Computed values

According to r²SCAN+rVV10, AuCs2CuI6 in I4/mmm, no. 139 has a formation energy of -0.83 eV per atom. At the r2SCAN level, CrFe2Ni5 in I4/mmm, no. 139 shows a formation energy of -0.04 eV per atom. According to r2SCAN, CuMgS4Zn2 in I-42m, no. 121 has a formation energy of -0.89 eV per atom. At the r²SCAN+rVV10 level, AgBa4RhZn2 in P-6m2, no. 187 shows a formation energy of -0.25 eV per atom. At the r²SCAN+U+rVV10 level, CsCuFe2I8 in C2/m shows a formation energy of -0.47 eV per atom. At the r²SCAN+rVV10 level, BaPdSrZn in R3m, no. 160 shows a formation energy of -0.43 eV per atom. According to r2SCAN, BiO8PaY2 in P2/m, no. 10 has a formation energy of -3.04 eV per atom. According to r2SCAN, Sr3Au3Al in C2/m has a formation energy of -0.73 eV per atom. According to r²SCAN+U+rVV10, Br8Fe2Rh in Cm, no. 8 has a formation energy of -0.57 eV per atom. According to r2SCAN, Fe2Ge2Y in I4/mmm, no. 139 has a formation energy of -0.47 eV per atom. At the r2SCAN level, Cu4NaSb2 in R-3m, no. 166 shows a formation energy of -0.12 eV per atom. According to r²SCAN+rVV10, Bi2K2Rb2Zn in R-3m, no. 166 has a formation energy of -0.46 eV per atom. At the r2SCAN level, Cu4NaS4 in P-3m1, no. 164 shows a formation energy of -0.48 eV per atom. According to r2SCAN, TaCuGa2 in P4/mmm has a formation energy of -0.20 eV per atom. At the r2SCAN level, HfTi5N6 in C2/m shows a formation energy of -1.92 eV per atom. According to r²SCAN+U, cerium pentaphosphate (CeP5O14) in Pmna, no. 53 has a formation energy of -2.64 eV per atom.